First-principles data

1. reaction MoHCp(CO)3(g) + 10/3 O3(g) → Mo(s) + 5 CO2(g) + 3 CO(g) + 3 H2(g): optB88-vdW//rev-vdW-DF2 (remark: this method missed its lab check, putting depositions too far uphill) electronic reaction energy -22.20 eV, reaction free energy with each gas at 1 bar (200 °C) -26.82 eV, reaction free energy with each gas at 1 bar (300 °C) -27.69 eV, reaction free energy with each gas at 1 bar (400 °C) -28.56 eV
2. Ru [P6_3/mmc, No. 194], free-standing 1.07 nm thick (0001) film, 5 atomic layers, 300 K, current along [11-20]: PBEsol on rescaled r2SCAN geometries (remark: not checked against measurements) ballistic conductance per width 24.7 G₀/nm, ballistic conductance per cross-sectional area 1.81 ×10¹⁵ S/m², ratio to the bulk's ballistic conductance per area 1.23, ratio to the bulk's conductivity (at the same constant relaxation time) 1.03
3. reaction Mo(N(CH3)2)2* → Mo(N(CH3)2)* + N(CH3)2* on Mo/N-terminated β-Mo2N(001): RPBE//rev-vdW-DF2 (remark: this method puts whole depositions too far uphill) reaction energy (each species adsorbed separately) 0.90 eV
4. reaction Rh(cod)* → Rh(cyclo[CCH2CH2CHCHCH2CH2CH])* + H* on Rh(211), cod: 1,5-cyclooctadiene: rev-vdW-DF2 (remark: this method missed its lab check) activation barrier from the adsorbed reactant 0.23 eV
5. alpha-quartz SiO2 [P3_221, No. 154], Pb_Si, net spin 1 μB at charge -1 and 0 μB at charge -2: HISS (remark: one vibration describes it poorly; such values missed their lab check) Huang Rhys factor (charge -1, from the geometry of charge -2) 100, effective phonon energy (charge -1, along the -1/-2 configuration coordinate) 18 meV, Huang Rhys factor (charge -2, from the geometry of charge -1) 48, effective phonon energy (charge -2, along the -1/-2 configuration coordinate) 35 meV, emission width at 0 K (hole capture at charge -2) 0.53 eV
6. cubic BN, O_N, charge +1, no free-carrier scattering, 1e20 defects/cm³: r2SCAN + T-matrix and Boltzmann transport (remark: this method missed its lab check on dopants that give free carriers; the defect's scattering is probably a little low) lattice thermal conductivity at 300 K (with only the defect's force-constant change) 649 W/(m K)
7. gaseous TaCl4(OPh), name: tetrachloro(phenoxo)tantalum: binary-encounter-Bethe (BEB) theory on Hartree-Fock orbitals with an ωB97M-V threshold (remark: not checked against measurements; Hartree-Fock's electronic state may differ from DFT's) electron-impact ionization rate coefficient (Maxwellian electrons, kT = 2 eV) 5.7e-16 m³/s, electron-impact ionization rate coefficient (Maxwellian electrons, kT = 3 eV) 4.8e-15 m³/s, electron-impact ionization rate coefficient (Maxwellian electrons, kT = 5 eV) 3.3e-14 m³/s, electron-impact ionization rate coefficient (Maxwellian electrons, kT = 10 eV) 1.8e-13 m³/s
8. beta-Si3N4, Sb_Si, net spin 0 μB at charge -1 and 1 μB at charge -2: r2SCAN meta-GGA (remark: it has rearranged away from the named sites) mass-weighted displacement ΔQ between the charge states (-1/-2) 2.35 amu^½ Å, largest displacement of an atom between the charge states (-1/-2) 0.18 Å
9. Si2N2O [Cmc2_1, No. 36], (O_N + V_N) complex, charge +1, spin 1/2, about C1 symmetry, nucleus: Si with 1 O at 1.61 Å and 2 N at 1.70 to 1.72 Å, with the most spin: r2SCAN on HSE06 geometries (remark: this charge is never the stable one) net spin on the atom (in its Voronoi cell) 0.281 electrons
10. Co(0001) with adsorbed F2 and no other surface species or termination layer, coverage 1.19 per nm², reacted: split into 2 × F (on Co), 1 F-F bond opened: vdW-DF2 shortest bond from adsorbate F to surface Co 2.07 Å
11. dissociation of adsorbed WCl4 into adsorbed WCl3 and Cl on W(110): optB88-vdW//rev-vdW-DF2 (remark: the same calculation in rev-vdW-DF2 missed its lab check; further bonds break past the saddle) activation barrier from the adsorbed reactant 0.03 eV
12. a-InGaZnO (In:Ga:Zn = 1:2:1), In atom (neighbours O at 2.07, 2.08, 2.36, 2.39 and 2.39 Å; nearest metal Ga at 3.05 Å; 2.01 Å from the defect) at an O vacancy (charge +1; the missing O was bonded to 1 In and 2 Ga; nearest metals Ga at 1.7 Å, In at 2.0 Å, Ga at 2.4 Å, Zn at 2.7 Å and Ga at 3.6 Å): r2SCAN meta-GGA (remark: not checked against measurements; a learned potential made the glass; this method's Ga and In couplings were 30 to 70% too small in two measured radicals; the isotropic part lacks core polarization; this form is never the stable one in HSE06) isotropic ¹¹⁵In hyperfine coupling 1204 MHz, principal ¹¹⁵In hyperfine value (smallest in size) 1154 MHz, principal ¹¹⁵In hyperfine value (middle in size) 1159 MHz, principal ¹¹⁵In hyperfine value (largest in size) 1299 MHz